Task: estimate the LDA result for a (001)-oriented anatase TiO2/HfO2 superlattice (2/1 superlattice, fully relaxed, space group C2/c, ideal anatase axes with a ≤ b, single domain, 0 K, clamped strain) (remark: the same calculation in r2SCAN+rVV10 missed its lab check).
Answer: lowest principal value of the static dielectric constant κ 18.1, intermediate principal static dielectric constant 48.5 and ε_static (largest eigenvalue) 55.5

Task: estimate the r²SCAN+rVV10 result for the band of the Hf-Cl stretch of Cl bonded to Hf (mixed with the wag of NH2 bonded to Si; the higher in wavenumber of 2 such; 2 modes per cell) at the reacting site after the step N-H* + HfCl4 → N-HfCl3* + HCl on β-Si3N4(10-10) functionalized with NH2 at 4.5/nm² and NH at 4.5/nm² (in-plane cell area of 1.3 nm²) (remark: the product may have lower forms; less sure, as it couples to atoms that were held).
Answer: assigned motion's contribution to the vibrational band 46 %

Q: What does r2SCAN give for an O atom (bonded to 2 In and 1 Ga; 3.55 Å from the defect) at interstitial H (charge +1; as a hydroxyl; nearest metals Ga at 2.5 Å, Ga at 2.5 Å, Zn at 2.6 Å, In at 2.7 Å and In at 2.7 Å) in a-InGaZnO (In:Ga:Zn = 2:1:2) (remark: not checked against measurements; a learned potential made the glass; includes a lasting rearrangement of the glass; without the cell's charged background, about 0.2 eV higher per unit of positive charge; with the core hole its sign may differ)?
A: The initial-state contribution to the O 1s binding energy shift from the average over O atoms in the defect-free film is -0.28 eV and the defect-induced initial-state shift in the O 1s binding energy of the same atom is 0.12 eV.

Q: What does HSE06 give for a-In-Ga-Sn-O (In:Ga:Sn = 4:1:1) containing an H_i defect (structure 2, 155 atoms per cell, EF = EC, μ = ½E(H2)) (remark: a learned potential made the glass; not checked against measurements)?
A: The minimum formation energy among the sites for charge +1 is -1.48 eV and the formation energy at the energetically preferred site for net charge -1, taking only the hydride form for the -1 state is 0.78 eV.